{"formula": "Y2SiSe", "sg": "I41/amd", "xc": "r²SCAN+rVV10", "remark": "83% if the elements aren't told apart", "percentage of total facet area from the dominant form in the equilibrium morphology [%]": 54}
{"formula": "trigonal SrGe2 (01-11)", "xc": "the study of adsorption in HSE06+D4 (starting from r²SCAN's structures)", "ΔE_ads of H (HSE06-D4) [eV]": -0.39, "ΔE_ads of S (HSE06-D4) [eV]": -1.54, "HSE06+D4 adsorption energy difference (H minus S) [eV]": 1.15}
{"formula": "Au1 K3 Te1", "sg": "Pnma", "xc": "r²SCAN", "volume per atom [Å³ per atom]": 39.2}
{"formula": "ordered Sb2Se1.5S1.5", "sg": "Pmc21", "case": "Fe on the Sb site (Fe_{Sb})", "xc": "the study of a defect (r²SCAN+rVV10, along one configuration coordinate)", "full width at half height of the defect luminescence band at 300 K [eV]": 0.27, "Huang-Rhys factor of the defect": 11.0}
{"formula": "Se8 V5", "sg": "C2/m", "xc": "r²SCAN", "modulus of elasticity in shear [GPa]": 43, "modulus of elasticity [GPa]": 105}
{"formula": "AgPt2Se4", "sg": "P2/m", "xc": "r²SCAN+rVV10", "volume per atom [Å³ per atom]": 22.0}
{"formula": "Mg1 P2 Sr2", "sg": "Cmc21", "xc": "the study of doping limits (r²SCAN+rVV10, against HSE06's band edges)", "n-type doping limit below the CBM [eV]": -0.24, "p-type Fermi-level pinning energy above the valence-band maximum [eV]": 0.12, "larger of the n-type and p-type doping limits [eV]": 0.12}
{"formula": "Ga1 Ir2 Sm2", "sg": "Immm", "xc": "r²SCAN", "modulus of elasticity in shear [GPa]": 37, "modulus of elasticity [GPa]": 101}
{"formula": "Th2SbN2", "sg": "I4/mmm", "expt.": "density 9.17 g/cm³ (U2N2Sb type, X-ray density)", "xc": "r²SCAN", "density ρ [g/cm3]": 8.94, "energy above the convex hull of competing phases [meV per atom]": -28, "cohesive energy [eV atom⁻¹]": 6.55, "total DOS at the Fermi energy [per eV per atom]": 0.18}
{"formula": "Ag5 Ir1 Sc6 (100)", "sg": "Cmmm", "xc": "r²SCAN", "work function φ [eV]": 3.57}
{"formula": "Hf1 Ir2 Mg1", "sg": "Fm-3m", "xc": "PBEsol", "volume per atom [Å³ per atom]": 15.8}
{"formula": "Ga2 Se1 Si1", "sg": "I-42d", "case": "Ni in an interstitial position (Ni_{i})", "xc": "r²SCAN, against HSE06's band edges", "donor depth below Ec [eV]": 1.15, "acceptor level above the VBM [eV]": 1.73, "distance of the deepest charge transition level from the closer band edge [eV]": 0.61}